DFT results

the Pb3Hf2O10 (100) surface in Pca2_1, No. 29 was studied in r2SCAN, where its surface formation energy equals 1.22 J/m².

the Ca2IrO4 (10-10) surface in P-62m, No. 189 was studied in r2SCAN, where its surface formation energy equals 1.03 J/m².

The (20-1) surface of Pt17Ge9 in Cm was studied in r2SCAN, where its surface formation energy equals 1.18 J/m².

Within r2SCAN, the Hg8Cd7PdO16 (011) surface in P2_1/c, No. 14 is found to have a surface formation energy of 0.64 J/m².

Within r2SCAN+rVV10, the Li2PbTeO6 (0001) surface in R3, No. 146 is found to have a surface formation energy of 0.41 J/m².

Within r2SCAN, the V5Ge3 (10-10) surface in P6_3/mcm, No. 193 is found to have a surface formation energy of 2.00 J/m².

Within r2SCAN, the TaSbO5 (100) surface in Cc, No. 9 (remark: may be polar) is found to have a surface formation energy of 1.21 J/m².

the NaCuO2 (10-1) surface in C2/m, No. 12 was studied in PBEsol, where its surface formation energy equals 0.28 J/m².

the CdZnS2 (110) surface in I-42d, No. 122 was studied in r2SCAN+rVV10, where its surface formation energy equals 0.63 J/m².

the LaFe9Si4 (001) surface in I4/mcm, No. 140 was studied in r2SCAN, where its surface formation energy equals 1.81 J/m².

The (001) surface of K16B8O21 in P1 was studied in r2SCAN (remark: may be polar), where its surface formation energy equals 0.53 J/m².

The (10-14) surface of ScZnAsS in R3m was studied in r2SCAN+rVV10, where its surface formation energy equals 0.93 J/m².

Within r2SCAN, the La2Ni7Al3 (001) surface in P2/m, No. 10 (no spin) is found to have a surface formation energy of 1.35 J/m².

the Cs2SrCaI6 (110) surface in P2_1/c, No. 14 was studied in r2SCAN, where its surface formation energy equals 0.17 J/m².

Within r2SCAN+rVV10, the (10-11) surface of InSb2Se3S3 in P-31m is found to have a surface formation energy of 0.28 J/m².

Within r2SCAN, the CoNi12Ga2Sb (100) surface in P4/mmm, No. 123 is found to have a surface formation energy of 2.19 J/m².